DFT results

Within G₀W₀@r2SCAN, monoclinic calcium pyrosulfate in #4 is found to have a smallest vertical quasi-particle gap at the G₀W₀ level with an r²SCAN reference of 9.88 eV and a G₀W₀/r²SCAN gap difference E<sub>g</sub>(direct) − E<sub>g</sub>(fundamental) of 0.02 eV.